Calculated properties

r2SCAN+rVV10 run on mcbirneyite (Cu3V2O8), substitutional tin on the vanadium site (Sn_V), 1 out of 4 (remark: doubtful: it includes the strain energy of another functional's geometry) finished: substitution energy = 5.06 eV
HSE run on trigonal BaMgZn2Al2 (No. 164), substitutional indium on the zinc site (In_Zn), 1 out of 8 finished: substitution energy = -0.04 eV
HSE run on 211 MAX phase V2AlC, substitutional palladium on the aluminum site (Pd_Al), 1 out of 8 (remark: doubtful: it includes the strain energy of another functional's geometry) finished: substitution energy = 0.16 eV
r²SCAN run on EuPt2Si2 (C2/m), Sb substituting for Si, 1 in 12 finished: substitution energy = 0.66 eV